DFT results

When Ba2NbVO6 (I4/mmm) is calculated with r²SCAN+U, the mh* (ab plane) is 6.0 m₀ and the c-axis hole mass mh,c is 6.2 m₀. We ran r2SCAN meta-GGA on Ba2AlGe2 (C2/m) and found that its dNN(Al–Ge) is 2.44 Å and its dNN(Ba–Ge) is 3.44 Å. When NaTlB2Cl8 (R-3) is calculated with r²SCAN+rVV10 shifted to the HSE06 gap, the optical absorption edge at 1 μm⁻¹ (direct transitions only) is 6.66 eV, the theoretical absorption onset relative to the band gap is 0.09 eV, the optical absorption edge at 10 μm⁻¹ (direct transitions only) is 6.67 eV, the α_dir(589 nm) is 0.00 per μm and the maximum theoretical PV efficiency for a 0.5-micrometer-thick absorber (direct absorption only) is 0.0 %. When LaRhP (P213) is calculated with r2SCAN meta-GGA, the CIELAB lightness L* is 78, the a* coordinate in CIELAB color space is -4, the yellowness (b*) is 7 and the CIELAB chroma C* is 8. We ran r2SCAN meta-GGA on Ba2ZnGa3 (Cm) and found that its average interband contribution to Im(ε) in the 800–2500 nm range is 18. We ran r2SCAN meta-GGA on La3Ni7Al2 (R-3m) and found that its reflectance (λ = 450 nm) is 54 %, its reflectance (λ = 550 nm) is 55 %, its reflectance (λ = 633 nm) is 58 % and its reflectance (λ = 650 nm) is 58 %. When FeCoSi (P-62m) is calculated with r2SCAN meta-GGA, the volume-normalised absorption cross-section of a small spherical particle in water over 400–700 nm is 15 μm²/μm³ and the volume-normalised absorption cross-section of a small spherical particle in water over 700–1350 nm is 3.8 μm²/μm³. When CuZn(SO4)2 (P21/c) is calculated with r²SCAN+U, the O 2p PDOS per atom integrated over occupied states is 5.0 and the centroid of the occupied O 2p PDOS (E_VBM = 0) is -3.30 eV. When SrUI6 (C2/c) is calculated with r²SCAN+rVV10, the μ_U is 2.04 μ_B. We ran r²SCAN+rVV10 shifted to the HSE06 gap on C5H14AsNO4 (P21) and found that its optical absorption edge at 1 μm⁻¹ (direct transitions only) is 6.88 eV, its theoretical absorption onset relative to the band gap is 0.24 eV, its optical absorption edge at 10 μm⁻¹ (direct transitions only) is 7.52 eV, its α_dir(589 nm) is 0.00 per μm and its maximum theoretical PV efficiency for a 0.5-micrometer-thick absorber (direct absorption only) is 0.0 %. When C16H20CuMo6N6O22 (P-1) is calculated with HSE06 hybrid DFT, the magnitude of the largest Cu magnetic moment within atomic spheres is 0.79 μ_B. When CaCo4O8 (C2/m) is calculated with r²SCAN+U, the elastic tensor component C11 is 301 GPa, the elastic tensor component C12 is 84.5 GPa, the elastic tensor component C13 is 36.5 GPa, the elastic tensor component C22 is 306 GPa, the elastic tensor component C23 is 40.9 GPa and the elastic tensor component C33 is 124 GPa. When α-Cu(IO3)2 is calculated with r2SCAN meta-GGA, the elastic tensor component C46 is 1.0 GPa. When TiMoAl2 (P4/mmm) is calculated with r2SCAN meta-GGA, the electric field gradient Vzz at Ti is 3.45 ×10²¹ V/m², the titanium electric field gradient (EFG) asymmetry parameter is 0.00, the magnitude of the Ti quadrupole coupling constant is 20.6 MHz, the highest zero-field quadrupole resonance frequency of the Ti nuclei is 4.42 MHz, the electric field gradient Vzz at Mo is -2.07 ×10²¹ V/m² and the molybdenum electric field gradient (EFG) asymmetry parameter is 0.00. When Ti6NbIn3 (P21/m) is calculated with r2SCAN meta-GGA, the formation energy from the elements is -0.19 eV atom⁻¹. We ran r2SCAN meta-GGA on LiSrSnN (I4mm) and found that its interband imaginary permittivity ε″ at 3 eV is 6.2 and its interband imaginary permittivity ε″ at 5 eV is 7.4.